crystal & case & method & remark & Co 2p3/2 binding energy (referenced to the Fermi level, calibrated to one measured line) [eV] \\
\hline
adsorbate-free Co (0001) facet & surface Co atom (bonded to 9 Co, and to Al of the adsorbate; level with the adsorbate-free surface's top heavy atom; one of 3 alike) beside reacted AlCl3 (split into AlCl (on Co) and 2 × Cl (on Co)), coverage 1.19 per nm² & RPBE ΔSCF on r2SCAN+rVV10 geometries & its lab check passed, but had no case like this; its calibration, in a metal, may not carry over; other products may be lower; about the mean of a spin-split line & 778.19 \\